DFT results

RPBE gives tin diffusing along a symmetric Σ3 (111)[1-10] tilt boundary in FCC rhodium (remark: the same calculation in r2SCAN missed its lab check) an energy of the substitutional Sn above the most stable state of Sn there of 0.00 eV and an energy of the pair of substitutional Sn and a vacancy on Rh sites above the most stable state of Sn there of 1.23 eV.

PBEsol predicts that tin interfacial diffusion at the coincidence-lattice interface of Cu(111) against Ti(0001) (matched at 4:3 surface cells, rotated by 30°, Ti strained by -0.6% and -0.6%) (remark: the same calculation in r2SCAN missed its lab check; an idealized interface) has an energy of the substitutional Sn above the most stable state of Sn there of 0.00 eV and an energy of the pair of substitutional Sn and a vacancy on Cu sites above the most stable state of Sn there of 0.32 eV.